r²SCAN run on B2 PdIn finished: bulk modulus = 134 GPa
r2SCAN+rVV10 run on KEu2I5 (P21/c) finished: sizes of spin moments (with spin-orbit coupling, Eu) = 6.92 μB, net spin moment (with spin-orbit coupling) = 13.96 μB per formula unit